Computed values

Formula; Space group; System; Theory; Remark; Isotropic ²⁷Al hyperfine coupling a [MHz]; Axial ²⁷Al hyperfine coupling b (A∥ = a + 2b) [MHz]
wurtzite AlN; P63mc; O on N's site next to Ti on Al's site, charge -1, spin 3/2, about C1 symmetry, nucleus: Al with 4 N at 1.81 to 1.90 Å, 3.2 Å from the atom with the most spin; DD-PBE0 on HSE06 geometries; the isotropic part lacks core polarization; 12.5; 0.78